First-principles data

Crystal & Space group & Functional & ΔH_f [eV/atom] \\
\hline
ZnCa₂NSb & P2₁/m & DFT-r2SCAN & -0.94 \\